Calculated properties

Calculations on Sc3Hf4Zr4 (Immm) with hybrid DFT (HSE06) (remark: doubtful: it includes the strain energy of another functional's geometry) yield a formation energy of 0.08 eV per atom.